DFT results

compound; case; experimental value; method; bulk modulus [GPa]
hexagonal close-packed palladium; initial structure: hcp; Pd (Fm-3m): bulk modulus = 195 GPa; PET-OMAD-S (machine-learned potential); 196